First-principles data

* Ag2HgSiSeTe3 [Cm]: r2SCAN formation energy from the elements -0.18 eV per atom
* NbZr2HfSe8 [I4/mmm]: MACE-MPA-0 (machine-learned potential) formation energy from the elements -0.88 eV per atom
* Fe6ZrGe4Si2 [P6/mmm]: HSE06 (remark: doubtful: this method may have relaxed the cell to another structure than the given one) formation energy from the elements -0.19 eV per atom
* CaK2H4 [I4/mmm]: PET-MAD-S 1.6+D3(BJ) (machine-learned potential) formation energy from the elements -0.43 eV per atom
* InPd5Sc4 [P4/mmm]: r2SCAN formation energy from the elements -0.87 eV per atom
* AgAuTi2 [Pmm2]: MACE-MPA-0 (machine-learned potential) formation energy from the elements -0.15 eV per atom
* Hg4PbS3Se2 [I4mm]: r2SCAN formation energy from the elements -0.16 eV per atom
* PbPd6La [P4/mmm]: MACE-MPA-0 (machine-learned potential) formation energy from the elements -0.54 eV per atom